Simulation summary

Formula; Symmetry; System; Theory; Remark; γ_surf [J/m^2]
Al2BPAs2; P3m1; (11-20) facet, 7.5 Å thick film; HSE06; doubtful: it includes the strain energy of another functional's geometry; 0.48
Co3Ni; Pmmn; (100) facet, 6.0 Å thick film; HSE12s; doubtful: it includes the strain energy of another functional's geometry; 1.00
Fr2RbLuF6; Fm-3m; (110) facet, 6.8 Å thick film; HSE06; -; 0.22
Y2ZnAl; P4/mmm; (110) surface, 10.0 Å film; r²SCAN+SOC; doubtful: it includes the strain energy of another functional's geometry; 1.18
V7Co; I4/mmm; (100) facet, 4.1 Å thick film; HSE06; doubtful: it includes the strain energy of another functional's geometry; 2.85
ordered Hf0.5Ti0.5WO4; Imm2; (010) facet, 10.2 Å thick film; PET-OMAD-S (machine-learned potential); -; 1.11
PdAg8; I4/mmm; (100) facet, 8.6 Å thick film; EAM (force field); -; 1.10
rock salt ThN; Fm-3m; (001) facet, 15.4 Å thick film; r2SCAN; -; 1.26